compound; case; functional; remark; result
α-cristobalite SiO2(101) with 4.9 single silanols per nm²; "band of the bend of OH bonded to Si (mixed with the motion of the slab's own bonds; Si-O stretch of OH bonded to Si; the lower in wavenumber of 2 such; 2 modes per cell) at the reacting site after the step O-H* + HfCl4 → O-HfCl3* + HCl, 1.6 nm² cell"; rev-vdW-DF2; "not checked against measurements; the product may have lower forms; less sure, as it couples to atoms that were held"; integrated IR absorption intensity per cell, polarised along the surface normal 100 km/mol
β-Si3N4(0001) with 6.0 NH2/nm² and 6.0 NH/nm²; band of the less bonded N-H stretch of hydrogen-bonded NH2 bonded to Hf and Si (one mode per cell) at the reacting site after the step N-H* + HfI4 → N-HfI3* + HI, 1.5 nm² cell; PBEsol; "not checked against measurements; the product may have lower forms; rough, from few k-points"; per-cell infrared absorption intensity summed over x and y in the surface plane 73 km/mol